Calculated properties

Task: estimate the RPBE result for Si solute atom at the Σ3 (112) symmetric tilt grain boundary about [1-10] in fcc Rh (solute coverage of one atom per 0.71 nm²) (remark: only its sign in r2SCAN was checked against measurements).
Answer: Rice-Wang ΔW_sep per solute, most favorable free-surface site on either side of the fracture (< 0 embrittling) -0.33 eV

Task: estimate the DFT-PBEsol result for Mg at the symmetric [1-210] tilt grain boundary with (10-12) boundary plane in hcp Ru (solute coverage of one atom per 0.69 nm²) (remark: only its sign in r2SCAN was checked against measurements).
Answer: Rice-Wang ΔW_sep per solute, most favorable free-surface site on either side of the fracture (< 0 embrittling) -1.95 eV

Task: estimate the RPBE result for Cl at the coincidence interface of Cu(111) with Al-terminated α-Al2O3(0001) (one solute atom per 0.72 nm², matched at 13:4 surface cells, rotated by 13.9°, Al2O3 strained by -4.2% and -4.2%) (remark: the same calculation in r2SCAN missed its lab check; an idealized interface, with no sites tried inside the Al2O3; the cell's two interfaces act on each other across the thin layer; the fracture surfaces are metastable).
Answer: free-surface minus interface segregation energy per solute atom (Rice-Wang, negative = embrittling), with the solute on the Cu fracture surface -2.82 eV

Task: estimate the DFT (r2SCAN) result for Bi at the Σ5 (310)[001] symmetric tilt grain boundary in fcc Cu (one solute atom per 0.81 nm²) (remark: only its sign was checked against measurements).
Answer: Rice-Wang ΔW_sep per solute, most favorable free-surface site on either side of the fracture (< 0 embrittling) -1.71 eV and change in work of separation per unit area (solute at its most stable site on either fracture surface) -0.34 J/m²

Task: estimate the DFT (r2SCAN) result for S at the Σ19 (116)[1-10] symmetric tilt grain boundary in bcc Mo (solute coverage of one atom per 0.61 nm²) (remark: only its sign was checked against measurements).
Answer: ΔW_sep per solute atom (Rice-Wang), as-cleaved solute site, negative for embrittlement -1.26 eV and change in the Griffith work of interfacial separation due to the solute (solute left at the site where cleavage finds it) -0.33 J/m²

Q: What does DFT (r2SCAN) give for interfacial Cu in the Ir(111)/Ti-TiN(111) coincidence interface (Ti-terminated TiN) (Γ = 1/1.02 atoms/nm², 16:13 interface supercell, twisted by 13.9°, TiN lattice strained 0.8% and 0.8%) (remark: this method missed its lab check; an idealized interface, with no sites tried inside the TiN; the conductor would break within itself first)?
A: The free-surface minus interface segregation energy per solute atom (Rice-Wang, negative = embrittling), with the solute on the Ir fracture surface is -0.17 eV and the change in ideal work of separation per area, solute remaining on the Ir surface is -0.03 J/m².

Q: What does DFT-PBEsol give for Ni solute at the CSL-matched Cu(111)‖Ru(0001) interface (0.72 nm² of interface per solute atom, supercell with 13:12 surface cells, rotation angle 16.1°, in-plane strains in Ru of -2.7% and -2.7%) (remark: the same calculation in r2SCAN missed its lab check; an idealized interface, with no sites tried inside the Ru; the conductor would break within itself first)?
A: The free-surface minus interface segregation energy per solute atom (Rice-Wang, negative = embrittling), with the solute on the Cu fracture surface is 0.08 eV.

Q: What does DFT-PBEsol give for Mn at the Mo(110)/TaN(0001) coincidence interface with Ta-terminated WC-type TaN (Γ = 1/1.05 atoms/nm², 15:14 interface supercell, twisted by 0.4°, TaN lattice strained 1.4% and -0.7%) (remark: the same calculation in r2SCAN missed its lab check; an idealized interface, with no sites tried inside the TaN)?
A: The Rice-Wang change in work of separation per solute atom, solute on the TaN fracture surface (negative if embrittling) is 0.43 eV.

Q: What does DFT-PBEsol give for the Cl-for-Ni substitution at the coincidence-type interphase boundary between (110)-oriented NiAl and (0001)-oriented Ru (0.93 nm² of interface per solute atom, supercell with 8:15 surface cells, rotation angle 30°, in-plane strains in Ru of -0.2% and -2.2%) (remark: the same calculation in r2SCAN missed its lab check; an idealized interface, with no sites tried inside the Ru; the conductor would break within itself first)?
A: The Rice-Wang change in work of separation per solute atom, solute on the NiAl fracture surface (negative if embrittling) is -2.66 eV.

Q: What does DFT (r2SCAN) give for Ti_Si at the (110) twin boundary of MnP-type NiSi (solute coverage of one atom per 0.68 nm²) (remark: not checked against measurements; the fracture surfaces are metastable)?
A: The ΔW_sep per solute atom (Rice-Wang), as-cleaved solute site, negative for embrittlement is 0.58 eV, the change in the Griffith work of interfacial separation due to the solute (solute left at the site where cleavage finds it) is 0.14 J/m² and the surface binding energy of the solute with respect to a substitutional site in bulk NiSi, solute left in place on cleavage, negative for binding is -0.37 eV.

Q: What does DFT (r2SCAN) give for fluorine at the coincidence-lattice interface of rhodium (111) with the (0001) face of β-phase Si3N4 (Γ = 1/1.56 atoms/nm², 25:3 interface supercell, twisted by 30°, Si3N4 lattice strained 2% and 2%) (remark: this method missed its lab check; an idealized interface, with no sites tried inside the Si3N4; the host has moments that may be an artifact; may not be fully relaxed; includes a transfer of charge that parted faces wouldn't have)?
A: The Rice-Wang change in work of separation per solute atom, solute on the Si3N4 fracture surface (negative if embrittling) is -2.27 eV and the ΔW_sep/A, solute on the Si3N4 fracture surface is -0.23 J/m².

Task: estimate the RPBE result for the Σ3 (111)[1-10] symmetric tilt CSL boundary in CsCl-type RuAl with Al substituted by Si (solute coverage of one atom per 0.62 nm²) (remark: not checked against measurements; the fracture surfaces are metastable).
Answer: Rice-Wang ΔW_sep per solute, most favorable free-surface site on either side of the fracture (< 0 embrittling) -0.48 eV

Task: estimate the DFT (r2SCAN) result for interstitial F at the coherent interface of C54 TiSi2(001) with O-terminated α-quartz SiO2(0001) (interfacial area of 0.59 nm² per solute, 1:1 surface-cell matching, rotated 0.1°, strains of -2.9% and -3.4% applied to SiO2, a the shortest and c the longest lattice axis) (remark: this method missed its lab check; an idealized interface, with no sites tried inside the SiO2; the host has moments that may be an artifact; the conductor would break within itself first; the fracture surfaces are metastable; the bare oxygen-rich face may have a lower form).
Answer: Rice-Wang change in work of separation per solute atom, solute on the TiSi2 fracture surface (negative if embrittling) -1.19 eV and ΔW_sep/A, solute on the TiSi2 fracture surface -0.32 J/m²

Q: What does DFT-PBEsol give for S substituting for Sc at the coincidence interface of Al3Sc(111) with Ti-terminated TiN(111) (one solute atom per 0.87 nm², matched at 1:4 surface cells, rotated by 0°, TiN strained by -3.4% and -3.4%) (remark: the same calculation in r2SCAN missed its lab check; an idealized interface, with no sites tried inside the TiN; the conductor would break within itself first)?
A: The Rice-Wang change in work of separation per solute atom, solute on the Al3Sc fracture surface (negative if embrittling) is 0.55 eV.

Task: estimate the DFT (r2SCAN) result for Cu substituting for Ir at the Σ5 (310)[001] symmetric tilt grain boundary in CsCl-type IrAl (one solute atom per 0.85 nm²) (remark: not checked against measurements).
Answer: ΔW_sep per solute atom (Rice-Wang), as-cleaved solute site, negative for embrittlement -0.14 eV, change in the Griffith work of interfacial separation due to the solute (solute left at the site where cleavage finds it) -0.03 J/m² and surface binding energy of the solute with respect to a substitutional site in bulk IrAl, solute left in place on cleavage, negative for binding -0.58 eV

Q: What does DFT-PBEsol give for Ti substituting for Ni at the Σ5 (310)[001] symmetric tilt grain boundary in NiAl with the CsCl structure (solute coverage of one atom per 0.78 nm²) (remark: not checked against measurements)?
A: The Rice-Wang ΔW_sep per solute, most favorable free-surface site on either side of the fracture (< 0 embrittling) is -0.05 eV.